Calculated properties

Q: What does PBE0@PBE give for the (110) surface of SnPtS4 (Imma) (10.2 Å thick layer)?
A: The valence band maximum below the vacuum level is 6.84 eV.

Q: What does r2SCAN+D3(BJ) give for the (0001) surface of Li3Bi (P63/mmc) (8.5 Å film)?
A: The valence band maximum below the vacuum level is 3.16 eV.
When Li3Bi (Fm-3m) is measured, the ionisation energy is 3.6 eV (photoemissive threshold).

Task: estimate the DFT (PBE) result for the (110) surface of zinc-blende beryllium monosulfide (F-43m) (15.5 Å thick layer).
Answer: valence band maximum below the vacuum level 6.47 eV

Task: estimate the DFT-LDA result for the (001) surface of CaMgO4 (P21/c) (5.2 Å thick layer).
Answer: valence band maximum below the vacuum level 4.99 eV

Task: estimate the PBE+D3(BJ) result for the (110) surface of LiSi2N3 (Cmc21) (13.7 Å film).
Answer: valence band maximum below the vacuum level 5.66 eV

Q: What does r2SCAN meta-GGA give for the (110) surface of zinc-blende CdTe (F-43m) (9.1 Å film)?
A: The valence band maximum below the vacuum level is 5.57 eV.
Measurements on it find an ionisation energy of 5.78 eV ((110) face, photothreshold).

Task: estimate the LAK result for the (11-20) surface of MgHg2S3 (P3m1) (4.1 Å thick layer).
Answer: valence band maximum below the vacuum level 6.20 eV

Q: What does DFT (PBE) give for the (11-20) surface of ordered Ga0.5Al0.5P0.5Sb0.5 (R3m) (6.2 Å thick layer)?
A: The valence band maximum below the vacuum level is 5.04 eV.

Q: What does r2SCAN+D3(BJ)-ATM give for the (11-20) surface of ordered GaP0.5Sb0.5 (R3m) (6.2 Å thick layer)?
A: The valence band maximum below the vacuum level is 5.12 eV.

Q: What does SCAN give for the (10-10) surface of wurtzite carborundum (16.0 Å layer with hydrogen surface passivation)?
A: The valence band maximum below the vacuum level is 5.13 eV.

Q: What does TPSS give for the (001) surface of BiS2 (C2/m) (4.4 Å film)?
A: The valence band maximum below the vacuum level is 5.56 eV.

Task: estimate the rSCAN result for the (001) surface of ordered Ge0.2Si0.8 (C2/m) (8.3 Å layer with hydrogen surface passivation).
Answer: valence band maximum below the vacuum level 5.27 eV

Task: estimate the WC result for the (11-20) surface of Cd2ZnSeTe2 (P3m1) (8.8 Å thick layer).
Answer: valence band maximum below the vacuum level 5.35 eV

Task: estimate the HSE06+D3(BJ) result for a sheet of Bi2OS2.
Answer: valence band maximum below the vacuum level 5.87 eV

Q: What does r2SCAN+D3(BJ) give for a 2D slab of alpha-tin(II) oxide (2-layer slab)?
A: The valence band maximum below the vacuum level is 4.69 eV.
Experimentally, SnO (P4/nmm) has an ionisation energy of 4.65 eV (film, p-type, measured in air, photoelectron spectroscopy in air).

Task: estimate the rSCAN result for a 2D slab of ordered W0.5Mo0.5S2.
Answer: valence band maximum below the vacuum level 5.95 eV